Simulation summary

Q: What does r2SCAN with HSE06's shift give for amorphous B–C (5 at.% B and 95 at.% C, mass density 3.399 g cm⁻³) (remark: a learned potential made the glass; this method failed a lab check: refractive index)?
A: The index of refraction at 633 nm is 2.626.

Q: What does r2SCAN with HSE06's shift give for amorphous indium zinc tin oxide (Zn/(In+Zn+Sn) = 0.21, Sn/(In+Zn+Sn) = 0.06) (remark: a learned potential made the glass)?
A: The index of refraction at 633 nm is 2.154.

Q: What does r2SCAN with HSE06's shift give for amorphous Ge29Si21Ga8Te42 (remark: a learned potential made the glass)?
A: The index of refraction at 1550 nm is 4.008.

Task: estimate the r2SCAN with HSE06's shift result for amorphous Si91Al9 oxide (remark: a learned potential made the glass).
Answer: calculated Eg (Tauc) 7.50 eV and index of refraction at 633 nm 1.478

Task: estimate the r2SCAN meta-GGA result for amorphous silicon boron oxynitride (Si0.53B0.47O1.513N0.168) (remark: a learned potential made the glass).
Answer: zero-frequency dielectric constant 3.92

Q: What does r2SCAN meta-GGA give for amorphous Zn0.6W0.2Ge0.11In0.09Ox (remark: a learned potential made the glass)?
A: The zero-frequency dielectric constant is 14.1.

Q: What does r2SCAN with HSE06's shift give for amorphous Ge–Sb–Te–Se (35 at.% Ge, 9 at.% Sb, 25 at.% Te and 31 at.% Se) (remark: a learned potential made the glass)?
A: The index of refraction at 1550 nm is 4.000.

Task: estimate the r2SCAN with HSE06's shift result for amorphous Ge–Te (21 at.% Ge and 79 at.% Te) (remark: a learned potential made the glass; this method failed a lab check: Tauc gap, between like materials).
Answer: calculated Eg (Tauc) 0.596 eV

Task: estimate the r2SCAN with HSE06's shift result for amorphous B0.39Y0.3Si0.26P0.05Ox (remark: a learned potential made the glass).
Answer: calculated Eg (Tauc) 6.82 eV and index of refraction at 633 nm 1.683

Q: What does r2SCAN+rVV10 give for amorphous Ga–Ge–Sb–S (13 at.% Ga, 7 at.% Ge, 50 at.% Sb and 30 at.% S) (remark: a learned potential made the glass)?
A: The ρ is 5.045 g cm⁻³, the Young's modulus (Y) is 36.7 GPa, the mean coordination number ⟨r⟩ is 3.09, the mean bond distance is 2.622 Å and the energy of formation ΔEf is -0.182 eV per atom.

Task: estimate the r2SCAN with HSE06's shift result for amorphous silicon boron oxynitride (Si0.53B0.47O0.792N0.648) (remark: a learned potential made the glass).
Answer: calculated Eg (Tauc) 5.11 eV and index of refraction at 633 nm 1.666

Task: estimate the r2SCAN meta-GGA result for Hf₃₆.₉O₄₁.₆N₂₁.₅ glass (remark: a learned potential made the glass).
Answer: zero-frequency dielectric constant 24.6

Task: estimate the r2SCAN with HSE06's shift result for amorphous Zn0.47Hf0.24Sn0.23In0.06Ox (remark: a learned potential made the glass).
Answer: index of refraction at 633 nm 2.059

Q: What does r2SCAN+rVV10 give for amorphous Ga–Ge–S (20 at.% Ga, 18 at.% Ge and 62 at.% S) (remark: a learned potential made the glass)?
A: The ρ is 3.141 g cm⁻³, the Young's modulus (Y) is 30.4 GPa, the mean coordination number ⟨r⟩ is 2.93, the mean bond distance is 2.273 Å and the energy of formation ΔEf is -0.470 eV per atom.

Q: What does r2SCAN+rVV10 give for amorphous Ta0.5Ti0.3La0.2Ox (remark: a learned potential made the glass)?
A: The ρ is 6.675 g cm⁻³, the Young's modulus (Y) is 101 GPa, the mean cation coordination number is 6.13, the mean bond distance is 2.108 Å and the energy of formation ΔEf is -3.28 eV per atom.

Task: estimate the r2SCAN+rVV10 result for amorphous Ti0.56Bi0.44Ox (remark: a learned potential made the glass).
Answer: ρ 6.482 g cm⁻³, Young's modulus (Y) 85.4 GPa, mean cation coordination number 5.71, mean bond distance 2.124 Å and energy of formation ΔEf -2.54 eV per atom

Q: What does r2SCAN meta-GGA give for amorphous Si0.41Y0.3Al0.29Ox (remark: a learned potential made the glass)?
A: The per-atom formation energy is -3.246 eV per atom.

Task: estimate the r2SCAN meta-GGA result for amorphous boron calcium oxynitride (B0.7Ca0.3O0.553N0.531) (remark: a learned potential made the glass).
Answer: zero-frequency dielectric constant 8.83

Q: What does r2SCAN meta-GGA give for amorphous silicon magnesium oxynitride (Si0.77Mg0.23O0.742N0.685) (remark: a learned potential made the glass)?
A: The zero-frequency dielectric constant is 7.61.

Task: estimate the r2SCAN+rVV10 result for amorphous TiPbOx (Ti:Pb = 88:12) (remark: a learned potential made the glass).
Answer: ρ 4.628 g cm⁻³, Young's modulus (Y) 95.1 GPa, mean cation coordination number 5.66, mean bond distance 2.029 Å and energy of formation ΔEf -3.13 eV per atom

Task: estimate the r2SCAN with HSE06's shift result for amorphous Zn0.42Ge0.29W0.2Ga0.09Ox (remark: a learned potential made the glass).
Answer: calculated Eg (Tauc) 4.13 eV and index of refraction at 633 nm 1.879

Q: What does r2SCAN with HSE06's shift give for amorphous Si0.69Zr0.24B0.07Ox (remark: a learned potential made the glass)?
A: The calculated Eg (Tauc) is 5.96 eV and the index of refraction at 633 nm is 1.599.

Task: estimate the r2SCAN+rVV10 result for amorphous hafnium barium oxynitride (Hf0.88Ba0.12O0.92N0.64) (remark: a learned potential made the glass).
Answer: ρ 9.196 g cm⁻³, Young's modulus (Y) 130 GPa, mean cation coordination number 6.00, mean bond distance 2.228 Å and energy of formation ΔEf -2.82 eV per atom

Q: What does r2SCAN meta-GGA give for amorphous Cu71Si19Y10 (remark: a learned potential made the glass)?
A: The ρ is 7.177 g cm⁻³, the mean bond distance is 2.661 Å and the energy of formation ΔEf is -0.155 eV per atom.